Calculated properties

When the AlGaO3(0001) surface (R-3, #148) (film 17.7 angstroms in thickness) is calculated with HSE06@PBE, the electron affinity (EA) is 2.34 eV.
We ran HSE06@PBE on a sheet of Pt3S3TeSe2 (remark: doubtful) and found that its electron affinity (EA) is 3.80 eV.
When the ordered Mg0.25Cd0.25Zn0.5O(11-20) surface (P3m1, #156) (film 4.9 angstroms in thickness) is calculated with LDA, the electron affinity (EA) is 4.50 eV.
When a sheet of Bi2Sb2S3Te3 (C2/m) (1 layer) is calculated with revTPSS, the electron affinity (EA) is 4.70 eV.
When the In3P2As(11-20) surface (P3m1, #156) (film 4.2 angstroms in thickness) is calculated with LDA, the electron affinity (EA) is 3.88 eV.
We ran PBEsol on the wurtzite MgTe(10-10) surface (P6_3mc, #186) (film 4.0 angstroms in thickness) and found that its electron affinity (EA) is 2.97 eV.
Experiment gives Ta2O5 (phase not stated) an electron affinity of 3.3 eV. We ran WC on the Ta2O5(0 1 0) surface (Cmmm, #65) (film 13.1 angstroms in thickness) and found that its electron affinity (EA) is 4.76 eV.
When the SnGeSi4(0 1 0) surface (Cm, #8) (H-passivated thin film, t = 4.0 Å) is calculated with WC, the electron affinity (EA) is 2.97 eV.
We ran r2SCAN+D3(BJ) on a sheet of Zn2PBr (P3m1, #156) (4-layer) (remark: doubtful) and found that its electron affinity (EA) is 3.81 eV.
We ran PBEsol on the (11-20) surface of GaAlN2 (R3m) (9.4 Å film) and found that its electron affinity (EA) is 3.70 eV.
We ran HSEsol on a (110) film of ZnS (about 10 Å thick, with Se for the outermost S) and found that its electron affinity (EA) is 3.21 eV.
Experimentally, HfO2 (phase not stated) has an electron affinity of 2.5 eV. When the monoclinic HfO2(0 0 1) surface (P2_1/c, #14) (film 5.2 angstroms in thickness) is calculated with HSE06@PBE, the electron affinity (EA) is 2.25 eV.